{"compound": "HfO2 containing a three-coordinate vacancy with Δμ(O) set to −2 eV", "method": "Our DFT code (r²SCAN, Freysoldt)", "E_rel (first electron) [eV]": 1.11, "optical ionisation energy of the first captured electron [eV]": 2.95, "binding energy (BE) [eV]": 0.000}
{"compound": "H on a 4-fold site with a neighboring Ga atom in Y2O3 for Δμ(O) = −3 eV", "method": "VASP (PBEsol, Makov-Payne)", "E_rel (first electron) [eV]": 1.33, "optical ionisation energy of the first captured electron [eV]": 2.07, "effective correlation energy U [eV]": -0.472}
{"compound": "three-coordinated O vacancy next to Ge and Y dopants in ZrO2 (Δμ(O) = −3.9 eV)", "method": "HSE06 hybrid DFT", "E_rel (first electron) [eV]": 1.58, "optical ionisation energy of the first captured electron [eV]": 3.46, "effective correlation energy U [eV]": -0.563, "binding energy (BE) [eV]": 1.27}